An O atom (bonded to 1 In and 2 Ga; 2.43 Å from the defect) at an O vacancy (charge +2; the missing O was bonded to 3 In and 1 Ga; nearest metals Ga at 2.1 Å, In at 2.3 Å, In at 2.4 Å, In at 2.5 Å and Zn at 3.1 Å) in non-crystalline InGaZnO4 was studied in r2SCAN (remark: such values missed their lab check; a learned potential made the glass; includes a lasting rearrangement of the glass), where its ¹⁷O quadrupolar coupling constant C_Q equals 6.96 MHz and its EFG tensor asymmetry equals 0.38.
An O atom (bonded to 1 In, 1 Ga and 2 Zn; 3.69 Å from the defect) at interstitial H (charge +1; as a hydroxyl; nearest metals Ga at 2.3 Å, Zn at 2.4 Å, Zn at 2.5 Å, Zn at 2.6 Å and In at 3.1 Å) in amorphous In-Ga-Zn oxide (In:Ga:Zn = 1:1:2) was studied in r2SCAN (remark: such values missed their lab check; a learned potential made the glass), where its ¹⁷O quadrupolar coupling constant C_Q equals 3.94 MHz and its EFG tensor asymmetry equals 0.41.
Within HSE06 on r2SCAN geometries, an O atom (bonded to 3 In; 2.62 Å from the defect) at an O vacancy holding one H (charge +1; as H on metal; the missing O was bonded to 2 In and 2 Ga; nearest metals Ga at 1.8 Å, Ga at 2.1 Å, In at 2.5 Å, In at 2.5 Å and Zn at 3.2 Å) in non-crystalline In–Ga–Zn oxide with [In]:[Ga]:[Zn] = 4:2:3 (remark: such values missed their lab check; a learned potential made the glass) is found to have a ¹⁷O quadrupolar coupling constant C_Q of 5.94 MHz.